First-principles data

Formula	System	Theory	Remark	Result
monoclinic HfO2	point defect Ag(i), spin-polarized, total moment 0 μB at charge state +3 and 1 μB at charge state +2	DFT (r2SCAN)	such values missed their lab check	energy released on relaxing charge state +3 from the equilibrium geometry of charge state +2 to its own 0.85 eV; Huang-Rhys parameter for charge state +3, from the relaxed geometry of charge state +2 18; effective phonon energy at charge +3, +3/+2 configuration coordinate 38 meV; energy released on relaxing charge state +2 from the equilibrium geometry of charge state +3 to its own 1.04 eV; Huang-Rhys parameter for charge state +2, from the relaxed geometry of charge state +3 24; effective phonon energy at charge +2, +3/+2 configuration coordinate 38 meV
migration of the N atom deeper into Rh at its (110) surface	1.6 N atoms per nm², from the lowest-energy adsorption site to the lowest-energy subsurface site at depth ≤ 2.15 Å	r2SCAN+rVV10 + harmonic transition-state theory on rescaled rev-vdW-DF2 geometries and vibrations	-	decimal logarithm of the rate constant k in reciprocal seconds at 200 °C 2.7; decimal logarithm of the rate constant k in reciprocal seconds at 300 °C 4.5; decimal logarithm of the rate constant k in reciprocal seconds at 400 °C 5.7
GaP (gallium phosphide)	point defect V(P), charge -2, spin 1/2, about C2 symmetry, nucleus: P with 4 Ga at 2.34 to 2.41 Å, 2.41 Å from the atom with the most spin, mean of 2 alike	DD-PBE0 on HSE06 geometries	this charge is never the stable one	Voronoi atomic spin population ρ 0.037 electrons
low-density non-crystalline InGaZnO4 (mass density 5.24 g/cm³)	O atom (bonded to 2 In and 2 Zn; 2.54 Å from the defect) at an O vacancy (charge +2; the missing O was bonded to 1 In, 1 Ga and 1 Zn; nearest metals In at 2.2 Å, Zn at 2.7 Å, Ga at 2.8 Å, Zn at 3.0 Å and Zn at 3.2 Å)	DFT (r2SCAN)	such values missed their lab check; a learned potential made the glass	NQCC C_Q for ¹⁷O -2.78 MHz; EFG asymmetry parameter η 0.72
clean (0001) surface of ruthenium	reaction Ru(EtCp)2 → C14H17Ru* + H* (by C-H scission; Ru(EtCp)2 = bis(ethylcyclopentadienyl)ruthenium) at a full inhibitor layer of thiophene (bound by thiophene → C4H4S*; 2.5 per nm²), less one molecule per cell,, 1.57 nm² of surface per supercell	r2SCAN+rVV10	an unconfirmed saddle	reacting C···H separation at the transition state 1.64 Å; reacting H···Ru separation at the transition state 1.75 Å; reacting C···Ru separation at the transition state 2.17 Å
the reaction Mo((CH3)3CN)2(N(CH3)2)2* → Mo((CH3)3CN)2(N(CH3)2)* + N(CH3)2* on Mo(110) precovered with 24.0 B per nm²	1.75 nm² cell	r2SCAN+rVV10//rev-vdW-DF2	the same calculation in rev-vdW-DF2 missed its lab check on clean surfaces' barriers; the search may have missed a lower arrangement of the layer; it binds differently on the clean surface	ΔΔE_TS (covered − clean, each vs. gas phase) 0.94 eV
amorphous Si3N4 with 4.3×10¹⁴ cm⁻² NH2 and 4.3×10¹⁴ cm⁻² NH	dicarbonyl(methylcyclopentadienyl)(nitrosyl)molybdenum adsorbed on a full inhibitor layer of acetylacetone (enol) (bound by Hacac + NH2* → C5H7O2* + NH3; 3.4 per nm²), less one molecule per cell,, 1.16 nm² of surface per supercell	ωB97M-V//r2SCAN+rVV10	not checked against measurements; one patch of a glass that a learned potential made; the slab has a lower form	adsorption energy for molecular (undissociated) adsorption, negative if favourable -0.94 eV
T-phase (P42/nmc) ZrO2 (110) film with 6 layers of metal ions and vacuum on both sides	Miller indices referred to a 3.6 × 3.6 × 5.2 Å cell, under +1.5% biaxial strain, clean surfaces, symmetry-constrained	r2SCAN+rVV10	not checked against measurements; keeps its phase only while its symmetry is held; the k-mesh can miss a band edge	E_vac − E_VBM averaged over both surfaces 7.21 eV; EA (average of both surfaces) 3.78 eV; calculated band-gap energy (counting any surface states) 3.43 eV
a-SiO2 with 4.1 OH/nm²	reaction O-H* + (O)2Sn(NMe2)2* → (O)3Sn(NMe2)* + HNMe2 (later ligand exchange; following O-H* + Sn(NMe2)4 → O-Sn(NMe2)3* + HNMe2 and then O-H* + O-Sn(NMe2)3* → (O)2Sn(NMe2)2* + HNMe2; the grafted Sn is bonded to two O of the surface), slab model with a 1.45 nm² lateral cell	ωB97M-V//r2SCAN+rVV10 with a CCSD(T) cluster correction	not checked against measurements; may be largely strain; one patch of a glass that a learned potential made	energy of reaction to the separated products 0.55 eV; ΔE_rxn (adsorbed products, before desorption) -0.89 eV; desorption energy of the volatile product 1.44 eV
gas-phase ion-pair formation e⁻ + GeH2(NMe2)2 → GeH2(NMe2)⁺ + NMe2⁻ + e⁻	-	PBE0-D3(BJ)//ωB97X-D3(BJ)	not checked against measurements	thermochemical threshold at 0 K 8.92 eV
organosilicate glass (SiCOH) with CH2 as a quarter of its bridges (modelled as Si32C16O48H32)	reaction Si-C + HCl → Si-Cl + H-C of one molecule with one Si-C bond, at one 1.87 Å bond picked for a low transition state, with the attacked Si bonded to 2 O and 2 C, and the leaving C to 2 H and 2 Si at angles of 109°, 110° and 111° to the bond	PBE0-D3(BJ) on r2SCAN+rVV10 geometries	not checked against measurements; the glass is a bond-switching model	energy of the unreacted molecule adjacent to the bond vs. the isolated molecule and guest-free glass -0.51 eV
reaction TiCp(NH)Cl3* → TiCp(NH)Cl2* + Cl* on N/Ti-terminated TiN(100)	-	r2SCAN+rVV10//rev-vdW-DF2	this method puts whole depositions too far uphill	surface reaction energy ΔE, each adsorbate in its own cell 0.15 eV